crystal	space group	system	functional	remark	volume [Å^3/atom]
cubic MnMoVGe	F-43m	-	r²SCAN	not the ground state; doubtful	13.8
orthorhombic CCl3F	Pnma	at 6 GPa	HSE06+D3	-	17.5